DFT results

With GGA-PBE, we obtain for Hf5CoSn3 (P63/mcm) a net moment of 0.0 μB/atom.

With GGA-PBE, we obtain for orthorhombic MnCo₇ (#35) a net moment of 1.8 μB/atom.

Calculations on orthorhombic SbVCl₄I₄ (#47) (sheared by +1.5% between the [100] and [001] axes) with LDA yield a net moment of 0.1 μB/atom.

Calculations on tetragonal KNaFeF₄ (#107) (at 9 GPa) with vdW-DF2 yield a net moment of 0.0 μB/atom.

With HSE, we obtain for cubic CoTiF₆ (#225) (constrained to the CoZrF₆ lattice) a net moment of 0.4 μB/atom.

With GGA-PBE, we obtain for tetragonal VNbO₄ (#113) a net moment of 0.3 μB/atom.

With GGA-PBEsol, we obtain for cubic FeMnNi₂ (#216) (remark: not the ground state) a net moment of 1.7 μB/atom.

With r²SCAN, we obtain for orthorhombic HfTi₂NbO₈ (#44) a net moment of 0.1 μB/atom.